Calculated properties

At the r²SCAN on r²SCAN+rVV10 geometries level, a free-standing (101) film of 8 cation layers cut from polar orthorhombic (Pca21) ZrO2 (polar axis c, with 1 H2O taken up on each face per 37 Å² cell) (remark: the same calculation in r2SCAN+rVV10 missed its lab check; includes the effect of the field from its faces' net charge; it may have no barrier to the lower form; only metastable) shows a binding energy per adsorbed H₂O relative to the pristine film (negative for favorable binding) of -1.907 eV.

At the LDA on r²SCAN+rVV10 geometries level, a free-standing (111) film of 5 cation layers cut from polar orthorhombic (Pca21) Hf0.5Zr0.5O2 (polar axis c, Hf and Zr in alternate planes, with 4 H2O taken up on each face per 45 Å² cell) (remark: the same calculation in r2SCAN+rVV10 missed its lab check; includes the effect of the field from its faces' net charge) shows a binding energy per adsorbed H₂O relative to the pristine film (negative for favorable binding) of -1.548 eV.

At the r²SCAN on r²SCAN+rVV10 geometries level, an isolated slab with 6 metal-atom layers built from bulk P42/nmc HfO₂ in the (001) orientation (reference cell for hkl: 3.6 × 3.6 × 5.2 Å, adsorbate loading per face: 2 H₂O per 25 Å²) (remark: the same calculation in r2SCAN+rVV10 missed its lab check; the film left that phase as it relaxed, and what it became depends on the search) shows a binding energy per adsorbed H₂O relative to the pristine film (negative for favorable binding) of -1.549 eV.